DFT results

r2SCAN predicts that a Ga atom (neighbours O at 1.81, 1.93, 1.99 and 2.32 Å; H at 1.68 Å; nearest metal Zn at 3.10 Å; 1.68 Å from the defect) at an O vacancy holding one H (charge 0; as H on metal; the missing O was bonded to 3 Ga; nearest metals Ga at 1.7 Å, Ga at 1.9 Å, Ga at 2.2 Å, Ga at 3.0 Å and Zn at 3.4 Å) in amorphous InGaZnO4 (cooled at 3 K/ps) (remark: a learned potential made the glass; this form is never the stable one in HSE06) has a spin-up minus spin-down s-electron count in the atomic PAW sphere of 0.025 electrons, an α minus β p-electron population in the atom's PAW sphere of 0.040 electrons and a local d spin magnetization in the PAW sphere of 0.009 electrons.

HSE06 on r²SCAN geometries predicts that a Ga atom (neighbours O at 1.81, 1.86, 1.86 and 1.88 Å; nearest metal Ga at 3.00 Å; 4.4 Å from the defect) at an O vacancy (charge +1; the missing O was bonded to 2 Ga and 1 Zn; nearest metals Ga at 1.7 Å, Ga at 2.5 Å, Zn at 2.6 Å, Ga at 2.9 Å and Ga at 3.5 Å) in amorphous In-Ga-Zn oxide (In:Ga:Zn = 1:4:1) (remark: a learned potential made the glass; it may ionize in a larger cell; this form is never the stable one in HSE06) has a spin-up minus spin-down s-electron count in the atomic PAW sphere of 0.009 electrons, an α minus β p-electron population in the atom's PAW sphere of 0.007 electrons and a local d spin magnetization in the PAW sphere of 0.001 electrons.